First-principles data

Si(100)-(2×1), with one Cl on each dimer atom, after 6.8 exchanges per nm² of Cl for F, one impact of a neutral 25 eV Ar atom, incident along the normal, aimed at a point 0.1 Å from the highest Si atom, on a line that passes 0.59 Å from F 1.5 Å above the top and 0.10 Å from Si at the top, slab at 0 K by r²SCAN (remark: not checked against measurements; one trajectory, not a mean) => lasting energy change (of the relaxed slab and whatever left it, at rest, over the untouched slab and the free projectile) 3.25 eV
amorphous In-Ga-Zn oxide (In:Ga:Zn = 1:1:4), Zn atom (bonded to 5 O; 2.65 Å from the defect) at interstitial H (charge +1; as a hydroxyl; nearest metals Zn at 2.4 Å, Zn at 2.4 Å, Zn at 2.5 Å, Zn at 2.7 Å and In at 2.7 Å) by LAK on r2SCAN geometries (remark: such values missed their lab check; a learned potential made the glass; the sign means little, as η is near 1) => quadrupole coupling C_Q of ⁶⁷Zn 9.1 MHz
aluminum nitride, V_N–Be_Al complex, charge -1, spin 1/2, about Cs symmetry, nucleus: N with 4 Al at 1.87 to 1.92 Å, 3.66 Å from the atom with the most spin, mean of 2 alike by HSE06 => isotropic ¹⁴N hyperfine coupling a 3.45 MHz, axial ¹⁴N hyperfine coupling b (A∥ = a + 2b) 0.54 MHz, net spin on the atom (in its Voronoi cell) 0.013 electrons, net s spin on the atom (in its PAW sphere) 0.001 electrons, net p spin on the atom (in its PAW sphere) 0.004 electrons
carbon [Fd-3m], substitutional B on the C site at the (111) intrinsic stacking fault, q = 0, including its carrier, as in heavily doped material by PBEsol on rescaled r2SCAN geometries (VASP) (remark: not checked against measurements) => segregation energy (on the site nearest the fault plane, negative if bound) -0.197 eV
(0001)-oriented wurtzite Al0.67Sc0.33N between shorted (110)-oriented molybdenum electrodes, 8 cation planes thick, ordered alloy with zigzag chains of the rarer cation, bcc Mo strained to fit the film, abrupt single-domain model, with Al in place of all the outermost cations at its top interface, polarized toward the top interface, at the interface that the polarization points toward by r2SCAN+rVV10 (remark: not checked against measurements) => areal density of contacts from the film's N to the electrode's Mo 1.2 per nm², shortest length of contacts from the film's N to the electrode's Mo 2.62 Å, mean length of contacts from the film's N to the electrode's Mo 2.62 Å, areal density of contacts from the film's Al to the electrode's Mo 24.1 per nm², shortest length of contacts from the film's Al to the electrode's Mo 2.69 Å, mean length of contacts from the film's Al to the electrode's Mo 2.93 Å
amorphous indium gallium oxide (1:5 In:Ga) with one O replaced by Cl, on a threefold-coordinated O site with Ga neighbors at 1.87, 1.91 and 1.92 Å in the pristine host by HSE06 (remark: a learned potential made the glass; not checked against measurements; one site in one model; one of its charges may have a lower form; includes a lasting rearrangement of the glass) => transition level below conduction band (+1/-1) -1.03 eV
monoclinic hafnia, Nb_Hf–F_O complex, most stable configuration of each charge state by r²SCAN (remark: not checked against measurements) => relaxation volume (charge 0) 2.6 Å³
gas-phase dissociative electron attachment e⁻ + LaCl2(OtBu) → LaCl(OtBu)⁻ + Cl by CCSD(T)//ωB97X-D3(BJ) (remark: not checked against measurements) => thermochemical threshold energy at 0 K 4.13 eV
H2F3⁻-induced Si–O scission of Si(NH2)2(OH)-OSiH3 (SiON cluster model) in water, with 3 extra explicit water molecules and 1 M etchant, via an associative route by LC-ωPBE-D3(BJ)/SMD//B3LYP-D4 (remark: this method missed its lab check) => Gibbs energy of the reactant complex relative to the separated reactants (25 °C) 3.6 kJ/mol, Gibbs energy of the first transition state relative to the separated reactants (Si-F forms, 25 °C) 31.7 kJ/mol, Gibbs energy of the first intermediate relative to the separated reactants (adduct, 25 °C) -36.7 kJ/mol, Gibbs energy of the second transition state relative to the separated reactants (H transfer, 25 °C) -10.2 kJ/mol, Gibbs energy of the second intermediate relative to the separated reactants (adduct, 25 °C) -34.9 kJ/mol, Gibbs energy of the third transition state relative to the separated reactants (Si-F forms, 25 °C) -11.7 kJ/mol
m-zirconium dioxide, Ti_Zr–F_O complex, most stable configuration of each charge state by HSE06 (remark: the supercell may bias an open shell's anisotropy; not checked against measurements) => lowest principal value of the elastic dipole (positive if it expands the crystal) (charge 0) -6.7 eV, middle principal value of the elastic dipole (positive if it expands the crystal) (charge 0) -4.6 eV, highest principal value of the elastic dipole (positive if it expands the crystal) (charge 0) -1.4 eV
amorphous In-Ga-Zn oxide (In:Ga:Zn = 2:1:3), In atom (bonded to 6 O at 2.10 to 2.37 Å), defect-free, quenched sample 3 by LAK on r2SCAN geometries (remark: such values missed their lab check, which had only other elements; a learned potential made the glass; the sign means little, as η is near 1) => quadrupole coupling C_Q of ¹¹⁵In 188 MHz
gaseous BMe2(dmae), name: (2-dimethylaminoethoxy)dimethylborane by G0W0@ωB97X-D3(BJ)//ωB97X-D3(BJ) => binding energy of occupied level 13 (counted from the highest, with levels of like energy grouped) 15.4 eV, binding energy of occupied level 14 (counted from the highest, with levels of like energy grouped) 15.9 eV, binding energy of occupied level 15 (counted from the highest, with levels of like energy grouped) 16.7 eV, binding energy of occupied level 16 (counted from the highest, with levels of like energy grouped) 17.1 eV, binding energy of occupied level 17 (counted from the highest, with levels of like energy grouped) 17.7 eV, binding energy of occupied level 18 (counted from the highest, with levels of like energy grouped) 19.9 eV
an extra C atom in amorphous Ti42Si8N50, mean over cells, without zero-point energy by r²SCAN (remark: not checked against measurements; a most stable site has a host atom moved to another place, and a lower one may have been missed; a learned potential made the glass) => solution energy at the most stable site (per atom, from diamond) -0.62 eV
InAl3P4 [P-43m], Li_In, chemically ordered alloy by r²SCAN => Bader charge of the Li atom (defect charge -2) 0.85 e
Si at the coincidence interface of Mo(110) with two sheets of graphene, substituting on the most compressed Mo site, one solute atom per 1.12 nm², matched at 16:22 surface cells, rotated by 6.2°, graphene strained by -0.1% and -2.6% by r2SCAN+rVV10 (remark: not checked against measurements; an idealized interface, with no sites tried inside the graphene) => segregation energy from a substitutional site in bulk Mo (negative if bound) -0.14 eV
wurtzite-type AlN containing Hf at 6.25% of cation sites and charge-balancing cation vacancies at 2.08% of cation sites, +1% biaxially strained (0001) film, disorder represented by a single Al44Hf3N48 SQS, concerted polarization flip through the flat-layered hexagonal structure by r2SCAN+rVV10 => mean travel of the anions relative to the cations 1.112 Å, effective charge of an anion over its travel -2.99 e